First-principles data

- Nb14SbSn (Cmmm, orthorhombic): r2SCAN tin electric field gradient (V_zz) -4.92 ×10²¹ V/m², electric field gradient asymmetry η at the tin nucleus 0.77, antimony electric field gradient (V_zz) 2.61 ×10²¹ V/m², electric field gradient asymmetry η at the antimony nucleus 0.99, absolute value of the nuclear quadrupole coupling constant of antimony 34.2 MHz, max. NQR freq. (Sb) 9.07 MHz
- HgGa2Se3S (P1): r²SCAN+rVV10 mercury 5d occupation number per atom 9.9, occupied Hg 5d band center relative to the valence band maximum -6.29 eV, gallium 4s occupation number per atom 1.0, occupied Ga 4s band center relative to the valence band maximum -7.18 eV, gallium 4p occupation number per atom 1.7, selenium 4p occupation number per atom 4.5
- Ag2DyErO4 (P-3m1, trigonal): r2SCAN electron eff. mass (ab plane) 0.87 mₑ, electron effective mass m_e* along the c direction 0.37 mₑ
- AuGaLaY (F-43m, cubic): r2SCAN enthalpy of formation -0.72 eV atom⁻¹
- Pt5Rh3 (P4/mmm, tetragonal): r2SCAN shear modulus 101 GPa, Young's modulus of elasticity 268 GPa, Poisson's ratio 0.33, theoretical density 18 g/cm^3, bulk modulus (K) 256 GPa, universal anisotropy index A^U 0.27
- Cs4Ge2O7Zn (P-1, triclinic): r²SCAN shifted to the HSE06 gap long-wavelength refractive index 1.67, electronic dielectric constant 2.80, n(589 nm) 1.70, double refraction at long wavelengths 0.036, birefringence value (Δn) at λ = 589 nm 0.039, V_d 42
- C9H10BrNO4S (P-1, triclinic): r²SCAN+rVV10 nitrogen electric field gradient (V_zz) -10.0 ×10²¹ V/m², electric field gradient asymmetry η at the nitrogen nucleus 0.35, absolute value of the nuclear quadrupole coupling constant of nitrogen 4.95 MHz, max. NQR freq. (N) 4.14 MHz, sulfur electric field gradient (V_zz) 3.48 ×10²¹ V/m², electric field gradient asymmetry η at the sulfur nucleus 0.10
- In4La3Sc (P4/mmm, tetragonal): r2SCAN shear modulus 25.2 GPa, Young's modulus of elasticity 65.6 GPa, Poisson's ratio 0.30, theoretical density 6.68 g/cm^3, bulk modulus (K) 54.7 GPa, universal anisotropy index A^U 2.5
- KNa2O5Pu (Immm, orthorhombic): r2SCAN enthalpy of formation -2.24 eV atom⁻¹
- Ge4NiPt2 (R-3m, rhombohedral): r2SCAN nearest-neighbour bond length d(Pt–Ge) 2.48 angstrom, nearest-neighbour bond length d(Ni–Ge) 2.50 angstrom
- CuSnF6 (P-1): r2SCAN copper electric field gradient (V_zz) -26.4 ×10²¹ V/m², electric field gradient asymmetry η at the copper nucleus 0.02, absolute value of the nuclear quadrupole coupling constant of copper 140 MHz, max. NQR freq. (Cu) 70.1 MHz, tin electric field gradient (V_zz) -9.97 ×10²¹ V/m², electric field gradient asymmetry η at the tin nucleus 0.08
- CrGaMnW (F-43m, cubic): r2SCAN W 5d PDOS at E_F (states/eV/W atom) 0.22, Cr 3d PDOS at E_F (states/eV/Cr atom) 1.44, Mn 3d PDOS at E_F (states/eV/Mn atom) 1.10, Ga 4s PDOS at E_F (states/eV/Ga atom) 0.055, Ga 4p PDOS at E_F (states/eV/Ga atom) 0.070